Calculated properties

| Crystal | Space group | Case | Functional | Remark | Result |
|---|---|---|---|---|---|
| cleavage of the Ge-H bond of Ge(SiH3)3-H (a cluster model of SiGe) by HF2⁻ with NH4⁺ in aqueous solution | - | extra explicit H2O: 3, etchant: 1 mol/L, preassociated, pathway: direct, no adduct | ωB97M-V/C-PCM//B3LYP-D4 | this method missed its lab check | Gibbs energy change ΔG for forming the prereaction complex from the separated reactants at 25 °C 36.9 kJ/mol; Gibbs energy of the transition state relative to the separated reactants (2 Ge-F bonds form, Ge-H breaks and H transfer, 25 °C) 143.8 kJ/mol; Gibbs free energy of the product complex relative to the separated reactants at 25 °C 28.3 kJ/mol |
| InGaZnO4 (amorphous, surface OH: 6.9 nm⁻²) | - | band of the bend of OH bonded to Ga (one mode per cell) at the reacting site after the step O-SiH2(NEt2)* + H2O → O-SiH2(OH)* + HNEt2 (earlier: SiH2(NEt2)2 binds at O-H and loses NEt2 as HNEt2), 1.2 nm² surface cell | r²SCAN+rVV10 | one small patch, and a learned potential made the glass; the product may have lower forms | relative weight of the specified vibration in the band 80 % |
| reaction Mo(N(CH3)2)4* → Mo(N(CH3)2)3* + N(CH3)2* on Mo(110) precovered with 5.7 CH3 per nm² | - | supercell area of 1.75 nm² | harmonic transition-state theory on RPBE//rev-vdW-DF2 | any barrier to entering the layer is left out; may be too fast, as any rise to the separated fragments isn't counted | log10 of the reactive sticking coefficient at 300 °C, neglecting site blocking by the layer -47.4 |
| RuSi | Pm-3m | tantalum diffusion via vacancies, occupying the Si lattice site, associated with a missing Si atom | DFT (r2SCAN) | - | Bader atomic charge of tantalum in the transition-state configuration 1.44 e; magnetic moment of Ta at the transition state 0 μ_B; saddle-point relaxation volume 8.1 Å3; closest Ta-Ru contact in the saddle-point configuration 2.32 Å; closest Ta-Si contact in the saddle-point configuration 2.90 Å |
| CH3CH(CH3)NC(CH2)NCH(CH3)CH3(a) → CH3CH(CH3)NC(CH)NCH(CH3)CH3(a) + H(a) on CoSi2(110)-Co/Si | - | - | harmonic transition-state theory on optB88-vdW//rev-vdW-DF2 | the same calculation in rev-vdW-DF2 missed its lab check on barriers | log10(k_f/s⁻¹) at 200 °C 6.3; log10(k_f/s⁻¹) at 300 °C 7.5; log10(k_f/s⁻¹) at 400 °C 8.4; log₁₀(k_−1/s⁻¹), reverse step, per site with θ = 1 for each reacting adsorbate, T = 300 °C 6.2 |
| cubic Dy2O3 | - | carbon-on-oxygen substitution | DD-RSH-CAM | a further charge may be stable | maximum stable charge state 6 e |
| the reaction CHCCH(O)CHCCH* + O* → CHCCHCH(O)CC* + OH* on Rh(100) | - | - | rev-vdW-DF2 | this method missed its lab check | activation energy relative to the separately adsorbed reactants 1.49 eV |
| the reaction SiH4* + Cl* → SiH3* + HCl* on Si-terminated HfSi(210) (axes b < c < a) | - | - | harmonic transition-state theory on RPBE//rev-vdW-DF2 | the path's real top is probably higher; only an estimate, as no saddle converged; a reactant or product has no intact minimum | log10 of the forward reaction rate per site in s⁻¹ at unit coverages and 200 °C -7.5; log10 of the forward reaction rate per site in s⁻¹ at unit coverages and 300 °C -3.8; log10 of the forward reaction rate per site in s⁻¹ at unit coverages and 400 °C -1.2 |
| the aqueous cleavage of the Ge-Si bond of GeH-Si at a corner of a ten-atom cage cut from silicon and capped with H, as on a (111) face, with Si elsewhere (a cluster model of SiGe) by OH⁻ | - | 3 further explicit waters, etchant at 1 mol/L, direct path with no adduct | LC-ωPBE-D3(BJ)/SMD//B3LYP-D4 | this method missed its lab check; the change with temperature is unreliable; ωB97M-V's barriers for Ge and SiGe are far above those from measured etch rates | common logarithm of the transition-state theory (TST) rate per bond per second in 1 molar etchant at 80 °C -10.0 |
| ScAl | Pm-3m | magnesium diffusion via vacancies, occupying the Sc lattice site, associated with a missing Sc atom | DFT (r2SCAN) | not checked against measurements; the whole cell distorts, so it may depend on the cell's size; an upper bound; activation energies built on it missed their lab check | 3D migration barrier 1.64 eV; highest transition-state energy among the impurity hops, referenced to the ground-state impurity–vacancy complex 1.41 eV |
| Ta | Im-3m | randomly distributed substitutional Pd on Ta sites, N_defects/N_sites = 3.0/100 | DFT (PBEsol) | - | root-mean-square displacement of atoms from their ideal lattice positions 0.02 Å; maximum principal strain across cells, referenced to the volume-matched perfect crystal, with an uncertainty of up to 2 percentage points 0.2 % |
| GaAs | F-43m | Ga-core undissociated 60° dislocation with N on the As site,, Burgers vector 1/2⟨110⟩, line along ⟨110⟩, glide plane (111), core structure: glide set, with a 5/7 ring and a single period, one defect per 16.0 Å of line | DFT (r2SCAN) | - | d_min(N–X) in bulk, X = any neighboring atom, charge state 0 2.07 Å; Lowdin charge of N, bulk defect in charge state 0 -0.71 e; relaxation volume in the bulk, charge state 0 -29.3 Å3 |
| gaseous ZnHF | - | name: fluorohydridozinc | binary-encounter-Bethe (BEB) theory on G0W0 levels//ωB97X-D3(BJ) | not checked against measurements | electron ionization (EI) cross-section peak energy 112 eV |
| c-In2O3 | - | arsenic-on-oxygen substitution, μ_tot(q = +3) = 0 μB, μ_tot(q = +2) = 1 μB, q = +3 in a metastable atomic configuration | DD-r²SCAN | it has rearranged away from the named sites; a lower electronic state was found; one charge is never the lowest (negative U); one vibration describes it poorly; such values missed their lab check | mean number of phonons emitted (Huang–Rhys factor) on relaxing in charge state +3 from the charge +2 geometry 45; effective harmonic phonon energy of the q = +3 potential energy curve in the +3/+2 configuration coordinate diagram 51 meV; effective harmonic phonon energy of the q = +2 potential energy curve in the +3/+2 configuration coordinate diagram 35 meV |
| unpassivated clean GaSb(110) surface | - | neutral As atom on Sb's site, 1.58 nm² supercell | HSE06-D3(BJ)//r²SCAN+rVV10 | r2SCAN+rVV10 missed its lab check | segregation energy from the sixth atomic layer to the top atomic layer, negative if favourable 0.02 eV; segregation energy from the sixth atomic layer to the second atomic layer, negative if favourable -0.06 eV; energy change on moving the atom from the sixth layer to the third layer 0.03 eV; segregation energy from the sixth to the fourth atomic layer, negative if favourable 0.00 eV |
| second intermediate in the aqueous cleavage of the Si-O bond of Si(OH)3-OAl(OH)3⁻ (a cluster model of a silicate of Al) by F⁻ | - | 3 further explicit waters, etchant at 1 mol/L, associative path; at this point: adduct | B3LYP-D4/C-PCM | continuum solvation is poor at so high a charge | Si–O(leaving group) distance 1.829 Å; Si-F bond length (entering group) 1.730 Å; new bond–leaving group bond angle 176 ° |
| missing oxygen atom in amorphous In-Ga-Zn oxide with In, Ga and Zn in the atomic ratio 3:2:1 | - | 32 sites able to capture electrons sampled, E_F − E_CBM = 0 | hybrid DFT (HSE06) | a learned potential made the glass; not checked against measurements | proportion of sites with a stable charge of 0 9 % |
| gaseous Cu(hfac)(vtms) | - | name: (hexafluoroacetylacetonato)(vinyltrimethylsilane)copper | binary-encounter-Bethe (BEB) theory on G0W0 levels//ωB97X-D3(BJ) | not checked against measurements | peak value of the total electron ionisation cross-section Q_ion 38.1 Å²; electron ionization (EI) cross-section peak energy 96 eV |
| reaction Ti(CH3)Cl3* + Si* → Ti(CH3)Cl2* + SiCl* on Si-terminated C54-TiSi2(111) precovered with 8.8 Si per nm² | - | supercell area of 1.36 nm² | harmonic transition-state theory on RPBE//rev-vdW-DF2 | the barrier may be too low, as DFT didn't follow the whole path; DFT didn't follow the whole path; may be too fast, as any rise to the separated fragments isn't counted | log10 of the forward reaction rate per site in s⁻¹ at unit coverages and 200 °C 9.8; log10 of the forward reaction rate per site in s⁻¹ at unit coverages and 300 °C 10.3; log10 of the forward reaction rate per site in s⁻¹ at unit coverages and 400 °C 10.6 |
| acid (H3O⁺) hydrolysis of the Y–O bond of the Y silicate cluster model Y(OH)2(H2O)–OSi(OH)3 in water | - | reactants plus 3 explicit H2O, etchant conc. 1 M, hydrolysis route | ωB97M-V/SMD//B3LYP-D4 | this method missed its lab check; includes the metal's uptake of water; the metal may hold too few waters; forms with a further bridge, which can be much lower, were left out | Gibbs energy change ΔG for forming the prereaction complex from the separated reactants at 25 °C -105.4 kJ/mol; Gibbs free energy of the product complex relative to the separated reactants at 25 °C -87.3 kJ/mol |
| clean (10-10) surface of wurtzite ZnO | - | surface Zn atom (bonded to 3 O, and to S of the adsorbate; level with the adsorbate-free surface's top heavy atom) beside intact adsorbed EtSH, at a coverage of 0.75/nm² | PBEsol ΔSCF on r²SCAN+rVV10 geometries | its lab check passed, but had no case like this; at best metastable, as a reacted form is lower | XPS chemical shift of Zn 2p3/2 from the substrate component 0.36 eV |
| m-HfO2 | - | aluminum-copper pair (Al(Hf)–Cu(i)), charge +2, atom: O with 1 Cu at 1.81 Å, 1 Al at 2.19 Å and 2 Hf at 2.26 to 2.28 Å, 1.8 Å from the defect | r²SCAN ΔSCF | such values missed their lab check | initial-state component of the oxygen 1s XPS chemical shift, referenced to the same crystallographic site in the defect-free host 1.67 eV |
| PH3 adsorbed on Al/Ru-terminated RuAl(110) | - | - | rev-vdW-DF2 | this method missed its lab check; some starts fell apart, so it may be short-lived | adsorbate binding energy (negative = attractive) -1.72 eV |
| a Si vacancy near the interface of HfO2/SiO2 on Si(110) | - | 6.5 Å into the Si from interface 1, the upper (110) face of Si against SiO2, at a site bonded to 4 Si | hybrid DFT (HSE06) | one site in one model; a nearby site is lower; a lower state of another sort isn't counted; a broken-symmetry spin state; this method missed its lab check | vertical CTL (+1 → 0) referenced to the Si VBM 0.30 eV; ionic relaxation energy in charge state 0 after a vertical transition from charge state +1 0.14 eV; vertical CTL (0 → +1) referenced to the Si VBM 0.04 eV; ionic relaxation energy in charge state +1 after a vertical transition from charge state 0 0.12 eV; configuration coordinate displacement ΔQ for the +1/0 transition 1.7 amu^½ Å |